Computed values

* AgAuNa2Te2 in Ama2: r2SCAN+SOC (remark: doubtful: it includes the strain energy of another functional's geometry) energy per atom referenced to the P-6m2 atomic arrangement 4.359 meV atom⁻¹